Calculated properties

We ran PBEsol on a neutral oxygen vacancy (VO) (next to 4 Zn) in Zn2MgO3 [No. 157] (36-atom host supercell, chemical potentials taken from the elemental phases) and found that its formation energy is 3.9 eV.
We ran MACE-MPA-0+D3(BJ) (machine-learned potential) on neutral gallium on the aluminum site (GaAl) (site 1 of 3) in Al3Ga3As5Sb [No. 156] (36-atom host supercell, chemical potentials taken from the elemental phases) and found that its formation energy is 0.2 eV.
When a neutral Al vacancy (next to 3 As and 1 P) in Al3PAs2 [P3m1] (24-atom cell, from the pure elements) is calculated with PBEsol (remark: doubtful: it includes the strain energy of another functional's geometry), the formation energy is 4.0 eV.
We ran PET-OMat-S+D3(BJ) (machine-learned potential) on a neutral sulfur vacancy (VS) in HgCdSTe [No. 156] (36-atom host supercell, chemical potentials taken from the elemental phases) and found that its formation energy is 2.3 eV.
When a neutral Pt vacancy in MnPtSb [F-43m] (24-atom cell, from the pure elements) is calculated with PBEsol, the formation energy is 1.9 eV.
We ran rev-vdW-DF2 on neutral selenium on the tellurium site (SeTe) (6-fold site) in PbGe2SeTe2 [No. 156] (24-atom host supercell, chemical potentials taken from the elemental phases) and found that its formation energy is -0.2 eV.
We ran MACE-MPA-0 (machine-learned potential) on a neutral molybdenum vacancy (VMo) (next to 6 Te) in ordered MoS0.5Te1.5 [No. 156] (24-atom host supercell, chemical potentials taken from the elemental phases) (remark: doubtful: it includes the strain energy of another functional's geometry) and found that its formation energy is 2.0 eV.
We ran LDA on a neutral Sb-on-Al antisite in InAl2AsSb2 [I-4m2] (30-atom cell, from the pure elements) and found that its formation energy is 1.5 eV.
When a neutral aluminum vacancy (VAl) in AlInO3 [No. 194] (30-atom host supercell, chemical potentials taken from the elemental phases) is calculated with LDA (remark: doubtful: it includes the strain energy of another functional's geometry), the formation energy is 12.3 eV.
When a neutral C-on-Si antisite in SnSi3CGe3 [R3m] (32-atom cell, from the pure elements) is calculated with SCAN (remark: doubtful: it includes the strain energy of another functional's geometry), the formation energy is 3.4 eV.
When neutral interstitial lithium (Li_i) in ordered LiCl0.5Br0.5 [No. 123] (32-atom host supercell, chemical potentials taken from the elemental phases) is calculated with PBE, the formation energy is 2.1 eV.
We ran PBE on a neutral nitrogen vacancy (VN) (site 6 of 8) in SnGeSi4N8 [No. 6] (28-atom host supercell, chemical potentials taken from the elemental phases) (remark: doubtful) and found that its formation energy is 4.7 eV.
We ran PBEsol on a neutral nitrogen vacancy (VN) (next to 3 Si) in ordered Ge0.5Si2.5N4 [No. 82] (28-atom host supercell, chemical potentials taken from the elemental phases) and found that its formation energy is 5.3 eV.
We ran PBEsol on a neutral oxygen vacancy (VO) (site 5 of 5) in Cd2SiMoO7 [No. 8] (33-atom host supercell, chemical potentials taken from the elemental phases) and found that its formation energy is 4.2 eV.
We ran r2SCAN on a neutral barium vacancy (VBa) in rock-salt BaO (in the barium-rich limit, using a cell of 32 atoms) and found that its formation energy is 7.0 eV.
When a neutral zirconium vacancy (VZr) (site 2 of 2) in Zr2InScN4 [No. 160] (32-atom host supercell, chemical potentials taken from the elemental phases) is calculated with PBEsol, the formation energy is 3.9 eV.